| Compound | Symmetry | Method | Result |
|---|---|---|---|
| Co3Th3Sb4 | No. 220 | r2SCAN meta-GGA | shortest Co–Sb distance 2.67 Å; shortest Th–Co distance 2.95 Å |
| RhAc2LiO6 | No. 12 | r2SCAN meta-GGA | shortest Rh–O distance 1.95 Å; shortest Li–O distance 2.05 Å; shortest Ac–O distance 2.55 Å |
| AgSrO2 | No. 123 | r2SCAN meta-GGA | shortest Ag–O distance 2.10 Å; shortest Sr–O distance 2.69 Å |
| ZrIn2Sb | P4mm | r2SCAN meta-GGA | shortest In–Sb distance 3.00 Å; shortest Zr–Sb distance 3.05 Å; shortest Zr–In distance 3.11 Å |
| Ca6PdSi2 | P-62m | r2SCAN meta-GGA | shortest Ca–Si distance 2.99 Å; shortest Ca–Pd distance 3.05 Å |
| La6FeNiIn2 | I4mm | r2SCAN meta-GGA | shortest La–Fe distance 2.33 Å; shortest La–Ni distance 2.69 Å; shortest La–In distance 3.75 Å |
| Ba2HgSbP | P21/m | r2SCAN+rVV10 | shortest Hg–P distance 2.47 Å; shortest Hg–Sb distance 2.84 Å; shortest Ba–P distance 3.04 Å |
| AuBi8AsCl9 | No. 14 | r2SCAN+rVV10 | shortest Au–As distance 2.56 Å; shortest Bi–Cl distance 2.66 Å; shortest Bi–Au distance 2.88 Å |